Simulation summary

Crystal & Symmetry & System & experiment & Method & Result \\
\hline
BaPdSi2 & P4/nmm & - & - & r²SCAN & volume 24.2 Å^3/atom \\
rhombohedral ZrI2 & R3m, rhombohedral & - & - & diffusion Monte Carlo on cohesion (with LDA's fixed nodes) & cohesive energy E_coh from diffusion quantum Monte Carlo 3.97 eV per atom \\
orthorhombic FePd & Cmmm, orthorhombic & - & - & r²SCAN & enthalpy of formation -0.10 eV per atom \\
tetragonal Cu2Sb & P4/nmm, tetragonal & - & density = 8.42 g/cm³ (cuprostibite, calculated from cell, natural mineral, X-ray) & r²SCAN & volumetric mass density 8.53 g/cm^3; energy of cohesion 3.41 eV per atom; DOS(EF) 0.273 per eV per atom \\
orthorhombic Rb2CoO3 & Cmcm, orthorhombic & - & - & HSE & calculated smallest valence-to-conduction band separation at the same k-point 3.10 eV; volumetric mass density 3.82 g/cm^3 \\
cubic BaCa & Fd-3m, cubic & - & - & r²SCAN & enthalpy of formation 0.01 eV per atom \\
tetragonal Ir2TiGa & I4/mmm, tetragonal & - & - & r²SCAN & volumetric mass density 14.46 g/cm^3; energy relative to the most stable decomposition products 95 meV atom⁻¹; energy of cohesion 6.22 eV per atom; DOS(EF) 0.48 per eV per atom \\
monoclinic MnNi4H3 & Cm, monoclinic & - & - & r²SCAN & total magnetic moment per atom 0.00 μB per atom \\
VOCl2 & Imm2 & - & - & r²SCAN+U+rVV10 & calculated band gap Eg 2.09 eV \\
tetragonal U2ONS2 & P-4m2, tetragonal & - & - & r²SCAN+rVV10 & volume 16.0 Å^3/atom \\
monoclinic SrMnN2 & P2_1, monoclinic & - & - & r²SCAN & volume 14.0 Å^3/atom \\
tetragonal Mn2CoNiSb2 & P-4m2, tetragonal & - & - & GGA-PBE & maximum on-site magnetic moment 3.36 Bohr magnetons; magnetization 0.81 T; Fermi-level spin polarization magnitude 96 %; E(lowest non-FM order) − E(FM) 98 meV per magnetic atom \\
tetragonal EuRhAlH & P4/nmm, tetragonal & - & - & r²SCAN & enthalpy of formation -0.66 eV per atom \\
trigonal Tl3InS4 & P-3m1, trigonal & start: r²SCAN & - & GW (G0W0 from r²SCAN) & calculated band gap Eg 0.60 eV \\
monoclinic CsGaB2O5 & C2, monoclinic & - & - & r²SCAN+rVV10 & volumetric mass density 3.58 g/cm^3; energy relative to the most stable decomposition products 46 meV atom⁻¹; energy of cohesion 5.83 eV per atom \\
rhombohedral Nb2Mo2N3 & R-3m, rhombohedral & nonmagnetic calculation & - & r²SCAN & volume 11.3 Å^3/atom \\